Computed values

one-shot HSE06 on r2SCAN+rVV10 orbitals and geometries run on free-standing (011) slab of polar orthorhombic (Pca21) ZrO2 with 8 cation layers, polar axis [001], (1×2) surface cell of 76 Å² with 1 × (OH⁻ adsorbed on the P+ surface, H⁺ on the P− surface) (remark: not checked against measurements; the bare film is only metastable; sensitive to the arrangement of H) finished: change in ionisation energy from the bare film (from the bulk band edge, mean of both faces) = 0.49 eV
RPBE run on diffusion of the F interstitial or interstitialcy along the (10-12) twin boundary in WC-type TaN (remark: not checked against measurements) finished: segregation energy from the same defect in bulk TaN (negative if bound) = -3.17 eV
HSE06 on r2SCAN geometries run on amorphous indium gallium zinc oxide with an atomic ratio of In:Ga:Zn = 5:1:3, O atom (bonded to 3 In and 1 Zn at 1.98 to 2.41 Å), defect-free quenched configuration #5 (remark: such values missed their lab check; a learned potential made the glass) finished: quadrupole coupling C_Q of ¹⁷O = 2.76 MHz
r2SCAN on HSE06 geometries run on monoclinic gallium oxide, pair made of Hf on the Ga site and Zn on the Ga site, charge +1, spin 1/2, on the Ga site with 4 O at a mean 1.84 Å and the Ga site with 6 O at a mean 2.00 Å, about C1 symmetry, nucleus: Hf with 6 O at 1.97 to 2.18 Å, part of the defect, 4.7 Å from the atom with the most spin finished: net spin on the atom (in its Voronoi cell) = 0.000 electrons
LAK on r2SCAN geometries run on non-crystalline Ga-Zn oxide of metal composition Ga:Zn = 1:1, Ga atom (bonded to 3 O and 1 H; to 4 O without the defect; 1.80 Å from the defect) at an O vacancy holding two H (charge +2; as one H on metal and a hydroxyl; the missing O was bonded to 2 Ga and 1 Zn; nearest metals Ga at 1.9 Å, Ga at 1.9 Å, Ga at 3.5 Å, Zn at 3.8 Å and Ga at 3.8 Å) (remark: such values missed their lab check; a learned potential made the glass; includes a lasting rearrangement of the glass) finished: quadrupole coupling C_Q of ⁷¹Ga = 24.6 MHz
optB88-vdW//rev-vdW-DF2 run on Al(N(CH3)2)2 adsorbed on Al/Co-terminated CoAl(110) precovered with 14.3 Al per nm², simulation cell of 0.91 nm² in the surface plane (remark: the same calculation in rev-vdW-DF2 missed its lab check on clean surfaces) finished: formation energy (against Al(s), CH4(g), NH3(g) and H2(g)) = 0.49 eV, change in adsorption energy from the clean surface (positive if weaker) = -0.35 eV
rev-vdW-DF2//r2SCAN+rVV10 run on Si0.5Ge0.5(100) 2×1 with a single F bonded to each dimer atom, etch step F2(g) → F (on a further Ge and a further Si) + F (on the site's own Si), with the surface's Ge-Si parted (the first reaction of F2 near the Si-Ge dimer bond of (*Ge)2(*GeF)SiF), near the site: one Ge atom starts bonded to F at 1.74, Si at 2.40, Si at 2.41, Si at 2.46 Å, 1.22 nm² cell (remark: r2SCAN+rVV10 missed its lab check on barriers; another bond may react more easily; one random arrangement of the alloy; the saddle may be that of another motion) finished: activation barrier (from the adsorbed state) = 0.04 eV, transition-state energy (relative to the separated reactants) = -0.09 eV, reverse barrier = 6.59 eV, overall barrier (largest rise from any state to a later one) = 0.04 eV
DFT (r2SCAN) run on gallium arsenide (F-43m), Si dopant on the As sublattice at the Ga-core Lomer dislocation (pure edge), Burgers vector 1/2⟨110⟩, line along ⟨110⟩, glide plane (001), core structure: 5/7 ring, one defect per 16.0 Å of line (remark: this method missed its lab check in Si; may be much too strong, as the cell's other dislocations add to the shear; the clean dislocation would itself be charged; includes the potential of a charged line, which depends on the cell; the crystal between the cell's cores is strongly sheared) finished: binding energy to the dislocation (positive if they attract, charge -1) = 0.11 eV
hybrid DFT (HSE06) run on ordered In0.25Al0.75As (P-43m), K interstitial, ordered alloy, chemical potentials referenced to the elemental phases (remark: a lower state may be missing; not checked against measurements) finished: formation energy with Fermi level in mid gap = 2.51 eV, most stable charge with Fermi level in mid gap = 1 e, formation energy with Fermi level at valence band top (charge +1) = 1.44 eV
harmonic transition-state theory on RPBE//rev-vdW-DF2 run on elementary step H2* → 2H* on Ir(211) in the presence of 2.2 acac* per nm², 1.82 nm² cell, acac: acetylacetonate (remark: the saddle is mainly another motion than the bond's breaking) finished: log10 of the backward rate constant in s⁻¹ (300 °C, per site at unit coverages) = 5.4, log10 of the reaction probability per collision from the gas (300 °C, if the layer doesn't block it) = -4.6
LAK on r2SCAN geometries run on amorphous In-Ga-Zn oxide (In:Ga:Zn = 5:1:6), Zn atom (bonded to 4 O; 3.65 Å from the defect) at an O vacancy with one H 2.7 Å away (charge -1; as H on metal; the missing O was bonded to 1 In, 1 Ga and 1 Zn; the metals nearest to the vacant site are Ga at 1.6 Å, Zn at 1.7 Å, In at 2.3 Å, Zn at 3.2 Å and Zn at 3.7 Å) (remark: such values missed their lab check; a learned potential made the glass; it may ionize in a larger cell; metals trap two of the electrons, and in HSE06 such forms are almost never as stable as charge +1) finished: quadrupole coupling C_Q of ⁶⁷Zn = -16.8 MHz
B3LYP-D4/C-PCM with no outer waters run on aqueous [Ba(C6H5O7)(H2O)5]⁻, distorted dodecahedral, singlet, ligand bound by 1 alcohol OH and 2 carboxyl O, protonated at coordinated alcohol O; ligand, in any protonation state: citrate finished: zero-point energy = 606.4 kJ/mol
HSE06 on r2SCAN geometries run on low-density a-InGaZnO4 model with ρ = 5.24 g·cm⁻³, In atom (bonded to 5 O; 2.65 Å from the defect) at an O vacancy with one H 2.8 Å away (charge -1; as H on metal; the missing O was bonded to 2 Ga and 2 Zn; the metals nearest to the vacant site are Ga at 1.5 Å, Ga at 1.6 Å, Zn at 2.5 Å, Zn at 2.8 Å and Ga at 3.6 Å) (remark: such values missed their lab check, which had only other elements; a learned potential made the glass; metals trap two of the electrons, and in HSE06 such forms are almost never as stable as charge +1) finished: quadrupole coupling C_Q of ¹¹⁵In = 235 MHz
DFT (r2SCAN) run on N_O + H near the interface of amorphous HfO2 on amorphous InGaZn4O7, within non-crystalline InGaZn4O7, 0.5 Å from interface no. 1 (remark: one site in one model; the passivant doesn't stay bonded at the defect; its depth differs with its charge; this method missed its lab check) finished: O-H bond length (charge state +6) = 1.011 Å, harmonic O-H stretch wavenumber (charge state +6) = 2857 cm-1, harmonic O-D stretch wavenumber (charge state +6) = 2080 cm-1
DD-PBE0 on HSE06 geometries run on o-hafnium oxide (Pca21), pair made of Sr on the Hf site and Y on the Hf site, charge 0, spin 1/2, about C1 symmetry, nucleus: Y with 8 O at 2.10 to 2.53 Å, part of the defect, 4.34 Å from the atom with the most spin (remark: a lower, rearranged state exists; the electron may be partly the host's own; the isotropic part lacks core polarization) finished: isotropic ⁸⁹Y hyperfine coupling a = -0.34 MHz, axial ⁸⁹Y hyperfine coupling b (A∥ = a + 2b) = -0.34 MHz
harmonic transition-state theory on rev-vdW-DF2 run on reaction CH3CH2I* → CH2CH2I* + H* on Ru(0001) precovered with 1.3 COD per nm², 1.59 nm² cell, cod: 1,5-cyclooctadiene (remark: this method missed its lab check on clean surfaces' barriers; the saddle is mainly another motion than the bond's breaking; may be too fast, as any rise to the separated fragments isn't counted; a reactant or product has no intact minimum; further bonds break past the saddle) finished: log10 of the forward rate constant in s⁻¹ (200 °C) = 12.5, log10 of the forward rate constant in s⁻¹ (300 °C) = 12.6, log10 of the forward rate constant in s⁻¹ (400 °C) = 12.7
DD-PBE0 on HSE06 geometries run on diamond cubic Si (Fd-3m), Pt on Si's site next to S on Si's site, charge -1, spin 1/2, about Cs symmetry, nucleus: Si with 1 Pt at 2.35 Å and 3 Si at 2.35 to 2.37 Å, 2.35 Å from the atom with the most spin, mean of 2 alike (remark: this charge is never the stable one) finished: net spin on the atom (in its Voronoi cell) = 0.132 electrons
DFT (PBEsol) run on α-cristobalite SiO2(101) slab bearing 4.9 single silanols (≡Si-OH) per square nanometer of surface, band of the Si-O stretch of OH bonded to Si (mixed with the motion of the slab's own bonds; the higher in wavenumber of 2 such; one mode per cell) at the reacting site before the step O-HfCl3* + O → O-HfOCl2* + Cl (earlier: HfCl4 binds at O-H and loses Cl as HCl), lateral cell size 1.6 nm² finished: mean length of the stretching bonds = 1.620 Å
DFT (r2SCAN) run on single La interstitial in densified amorphous SiO2, net charge +3, Fermi energy at midgap, cell average over ground-state sites (remark: not checked against measurements; the glass is a bond-switching model) finished: solution energy (against bulk La) = -0.73 eV, solution energy (against a free La atom) = -4.66 eV
r2SCAN+rVV10 run on clean Mo(110), band of the symmetric Mo-C stretch of C bonded to three Mo and O (one mode per cell) at the reacting site after the step W(CO)6 → W(CO)5* + CO*, lateral cell size 1.1 nm² (remark: not checked against measurements; the product may have lower forms) finished: infrared intensity (per cell, field normal to the surface) = 0.0 km/mol
DFT (r2SCAN) run on cadmium telluride, pair made of As on the Te site and Cl on the Te site, charge 0, Cs symmetry, atom: the defect's Cl, with 3 Cd as neighbours (remark: the structure may be metastable in r2SCAN) finished: single-atom (Einstein) wavenumber (stiffest axis, with all other atoms held) = 128 cm-1, single-atom (Einstein) wavenumber (middle axis, with all other atoms held) = 123 cm-1, single-atom (Einstein) wavenumber (softest axis, with all other atoms held) = 89 cm-1, single-atom (Einstein) wavenumber (stiffest axis, with all other atoms held, 64-site cell, one k-point) = 127 cm-1
DFT (r2SCAN) run on non-crystalline Ga-Zn oxide of metal composition Ga:Zn = 1:5, O atom (bonded to 1 Ga and 2 Zn; 2.85 Å from the defect) at an O vacancy (charge +2; the missing O was bonded to 4 Zn; nearest metals Zn at 2.1 Å, Zn at 2.4 Å, Zn at 2.6 Å, Zn at 3.0 Å and Ga at 3.2 Å) (remark: not checked against measurements; a learned potential made the glass; includes a lasting rearrangement of the glass; without the cell's charged background, about 0.2 eV higher per unit of positive charge; with the core hole its sign may differ) finished: initial-state O 1s binding-energy shift (relative to its element's mean in the defect-free film) = 0.63 eV, initial-state O 1s binding-energy shift (relative to the same atom without the defect) = 0.37 eV
optB86b-vdW on r2SCAN geometries run on Ti2AlC (P63/mmc), Sn migration by the vacancy mechanism, on Al's site, paired with a vacancy of Al (remark: not checked against measurements) finished: solute-vacancy binding energy (positive if they attract) = 0.13 eV
PBEsol on HSE06 geometries run on polar-oriented GaN with Si3N4 overlayers, interstitial H (charge +1; 5.2 Å into the GaN from the interface at the N face (000-1) of GaN; nearest its centre are H at 0.0 Å, N at 1.0 Å and Ga at 1.9 Å) in a stack (remark: atoms' shifts narrowly missed their lab check; one small model of the interface) finished: initial-state N 1s binding-energy shift caused by the defect (one atom 1.0 Å from the defect's centre) = 0.79 eV, initial-state Ga 2p binding-energy shift caused by the defect (one atom 1.9 Å from the defect's centre) = 1.34 eV, initial-state Ga 2p binding-energy shift caused by the defect (one atom 2.2 Å from the defect's centre) = 0.41 eV, initial-state N 1s binding-energy shift caused by the defect (one atom 2.4 Å from the defect's centre) = 0.76 eV, initial-state Ga 2p binding-energy shift caused by the defect (mean over 2 atoms 2.5 Å from the defect's centre) = 0.41 eV, initial-state N 1s binding-energy shift caused by the defect (one atom 2.9 Å from the defect's centre, the lower in value of 2 sorts there) = 0.37 eV